First-principles data

Formula	Symmetry	Case	experiment	Theory	Remark	Result
CuNb₂O₆	P-1, #2	Cu-site Fe, 1 out of 4	undoped CuNb2O6 (phase not stated): band gap = 1.9 eV	HISS	not the ground state; doubtful	calculated widest band gap in the vicinity of the Fermi level 2.919 eV
B1 TiC	-	Ti-site Gd, 1 out of 16	-	DFT-HSE06	-	DOS near EF (about ±0.4 eV) 0.119 states/eV per atom; spin polarisation in the vicinity of the Fermi level 1.60 %; total magnetic moment per cell 6.879 Bohr magnetons; largest local magnetic moment (spin contribution) 6.881 Bohr magnetons
wolframite-type MgMoO₄	P2/c, #13	Mo-site Pb, 1 out of 4	-	DFT-PBEsol	-	total magnetic moment per cell 2 Bohr magnetons; largest local magnetic moment (spin contribution) 0.442 Bohr magnetons
InPO₄	I4₁/amd, #141	neutral In-site vacancy, 36-atom host supercell	-	r2SCAN+D3(BJ)-ATM	-	total magnetic moment per cell 3 Bohr magnetons; largest local magnetic moment (spin contribution) 0.396 Bohr magnetons
Cd7SSe2Te4	Cm	neutral Cd vacancy (site 4 of 7), 28-atom cell	-	DFT-r2SCAN	doubtful: the moment doesn't fit the electron count, so bands are partly filled on this k-mesh	total magnetic moment per cell 1.333 Bohr magnetons; largest local magnetic moment (spin contribution) 0.353 Bohr magnetons
Cd₂GeSe₄	I-42m, #121	-	-	DFT-PBEsol	-	modulus of rigidity (Hill average) 13.18 GPa; Young's modulus (Voigt–Reuss–Hill average) 34.32 GPa; elastic constant C11 42.51 GPa; elastic constant C12 16.91 GPa; elastic constant C13 25.66 GPa
NaMnBi	P4/nmm, #129	Bi-site Ge, 1 out of 8	-	DFT-PBEsol	doubtful	total magnetic moment per cell 0.116 Bohr magnetons; largest local magnetic moment (spin contribution) 3.781 Bohr magnetons
ordered Ga₀.₂₅Al₀.₇₅Sb	P3m1, #156	neutral Al-on-Sb antisite (site 4 of 4), 32-atom host supercell	-	mBJ	-	calculated widest band gap in the vicinity of the Fermi level 0.558 eV; calculated electronic gap between occupied and empty levels 0.000 eV
Rh3Ni	Pmmm	(110) surface, 10.8 Å film	-	DFT-PBEsol	-	surface energy γ 2.36 J/m2
ordered Hf₀.₃₇₅Zr₀.₆₂₅N	P-1, #2	neutral Zr-site vacancy (site 2 of 3), relative to the pure elements, supercell of 32 atoms	-	vdW-DF2	doubtful: it includes the strain energy of another functional's geometry	formation enthalpy 1.12 eV
Sr2LaRh	Cm	neutral Rh interstitial, 36-atom cell	-	r2SCAN+SOC	-	DOS near EF (about ±0.4 eV) 0.713 states/eV per atom
delafossite PdCoO₂	R-3m, #166	Co-site B, 1 out of 7	-	DFT-PBEsol	-	substitution energy E_sub -0.92 eV